Simulation summary

With r²SCAN, we obtain for CaCuSeF (space group P4/nmm) a mean vibrational wavenumber of the Ca sublattice of 190 cm-1, a mean vibrational wavenumber of the Cu sublattice of 94 cm-1, a mean vibrational wavenumber of the Se sublattice of 143 cm-1 and a mean vibrational wavenumber of the F sublattice of 270 cm-1. With r²SCAN+SOC, we obtain for holes in NiN2Se2 (space group C2/m) (remark: The undoped crystal's own electrons and holes change the coefficient by 10 μV/K or more up to 10²⁰ per cm³ at 300 K, up to 10²⁰ at 600 K and up to 10²⁰ at 900 K, and the second set's often at heavier doping and lower temperature too. Those values, of which some even have their sign reversed, hang on the gap, and on giving electrons and holes the same relaxation time. r2SCAN usually makes a gap too narrow. HSE06 gives these bands a gap of 0.30 eV) a Seebeck coefficient S at T = 900 K and doping concentration 1e+18 cm⁻³ of -82 μV K⁻¹, a Seebeck coefficient S at T = 900 K and doping concentration 1e+19 cm⁻³ of -79 μV K⁻¹, a Seebeck coefficient S at T = 900 K and doping concentration 1e+20 cm⁻³ of -49 μV K⁻¹ and a Seebeck coefficient S at T = 900 K and doping concentration 1e+21 cm⁻³ of 60 μV K⁻¹. Calculations on CaSnRuO6 (space group P-31c) (at 600 K) with r²SCAN yield an upper cut-off frequency enclosing 50% of the integrated spectral thermal conductivity κ(ω) of 57 cm-1 and an upper cut-off frequency enclosing 90% of the integrated spectral thermal conductivity κ(ω) of 164 cm-1. Calculations on SrMg2Al2N4 (space group Cm) with r²SCAN (remark: signs depend on the cell's orientation) yield a piezoelectric strain tensor component d31 of -3.9 pC/N, a piezoelectric strain tensor component d32 of -0.2 pC/N, a piezoelectric strain tensor component d33 of 4.0 pC/N and a piezoelectric strain tensor component d35 of -1.5 pC/N. Calculations on LuAlO3 (space group Imma) with r²SCAN yield a static dielectric constant of 29.1. As measured, LuAlO3 (orthorhombic, Pnma) has a static permittivity of 12 (film, accumulation capacitance). With r²SCAN+SOC, we obtain for electrons in Sr2ZnP2 (space group Cmc21) a Seebeck coefficient S at T = 900 K and doping concentration 1e+18 cm⁻³ of -595 μV K⁻¹, a Seebeck coefficient S at T = 900 K and doping concentration 1e+19 cm⁻³ of -400 μV K⁻¹, a Seebeck coefficient S at T = 900 K and doping concentration 1e+20 cm⁻³ of -215 μV K⁻¹ and a Seebeck coefficient S at T = 900 K and doping concentration 1e+21 cm⁻³ of -89 μV K⁻¹. Calculations on HfZrC2 (space group P4/mmm) (at 300 K) with r²SCAN (remark: metallic, and in good metals electrons carry most of the heat; the lattice part leaves out scattering by electrons, so may be too high) yield an electronic thermal conductivity κe at 300 K estimated using the Wiedemann-Franz law of 44 W/m-K, a lattice heat conductivity of 38 W/m-K, an isotopically pure κph of 47 W/m-K, a lattice thermal conductivity including grain-boundary scattering (100 nm grains) of 21 W/m-K, a phonon thermal diffusivity of 16 mm²/s, a ρc_v of 2.45 MJ/(m³ K) and a mode-heat-capacity-weighted average anharmonic linewidth as a percentage of frequency of 0.54. With r²SCAN+rVV10, we obtain for BaN (space group C2/m) an average phonon frequency of 224 cm-1, a θD (from mean phonon frequency) of 429 K, a widest gap in the phonon density of states of 1032 cm-1, a zero-point vibrational energy (ZPVE) of 41.6 meV per atom and an isochoric specific heat capacity (298 K) of 0.295 J/(g K).